First-principles data

PET-OMAD-S (machine-learned potential) run on Au in Fm-3m finished: G_VRH = 17.56 GPa, Hill-averaged Young's modulus = 50.83 GPa, elastic stiffness constant C11 = 176.5 GPa, elastic stiffness constant C12 = 152.9 GPa, elastic stiffness constant C44 = 22.92 GPa; vs experimental value: shear modulus 28 GPa (fcc, polycrystal), Young's modulus 79 GPa (fcc), C11 186 GPa (single crystal, 298 K, adiabatic), C12 157 GPa (single crystal, 298 K, adiabatic), C44 42 GPa (fcc)
DFT (PBE) run on InO₃Ta in R32, rhombohedral finished: G_VRH = 23.01 GPa, Hill-averaged Young's modulus = 64.51 GPa, elastic stiffness constant C11 = 142.4 GPa, elastic stiffness constant C12 = 96.73 GPa, elastic stiffness constant C13 = 85.21 GPa, elastic stiffness constant C33 = 164.3 GPa